| Formula | Space group | Case | Method | Result |
|---|---|---|---|---|
| Sr2NiSbO6 | I4/m | at 300 K | r²SCAN+U | cubic force at classical thermal amplitudes (% of harmonic) 17; % of heat-carrying phonon scattering from 4ph processes 10; wave-like tunneling share of κL in percent 11 |
| KPrTe2 | R-3m | - | DFT-HSE06 | thermopower S (undoped, T = 900 K) -198 uV/K |